Simulation summary

[r2SCAN molecular dynamics] m-HfO2(-111) surface, modified from bare by replacing O with 2 Br (0.8 nm⁻²), recoil ejection of HfBr2 from the surface, collective outward surface-normal recoil of 18.18 eV on HfBr2 with its co-shared ligands, 5 Hf-O and 3 Br-Hf substrate bonds, Hf 1.98 Å below the highest atom, 1.31 nm² cell, 0 K, one trajectory, ejecta = kicked atoms and ligands that came along, less those that separated: E_kin,n of the outgoing fragment at 172.42 fs = 2.21 eV, E_kin,n of the outgoing fragment at 220.42 fs = 1.51 eV, E_kin,n of the outgoing fragment at 283.32 fs = 0.88 eV
[r2SCAN molecular dynamics] rearranged form of amorphous Si3N4 with NH2 and NH, recoil ejection of Si(NH2) from the surface, kick along the outward normal to the group Si(NH2) as a whole, which has 3 Si-N bonds to the surface and whose Si lies 2.25 Å below the highest atom, 1.16 nm² cell at 0 K, one trajectory after a recoil of 15.18 eV, the departing fragment being the kicked atoms with any ligands that hung on them, less any that have broken away (remark: a learned potential made the glass): E_kin,n of the outgoing fragment at 6.63 fs = 12.45 eV, E_kin,n of the outgoing fragment at 14.79 fs = 7.36 eV, E_kin,n of the outgoing fragment at 24.56 fs = 3.28 eV, E_kin,n of the outgoing fragment at 43.01 fs = 1.05 eV, E_kin,n of the outgoing fragment at 70.24 fs = 0.59 eV, E_kin,n of the outgoing fragment at 97.23 fs = 0.58 eV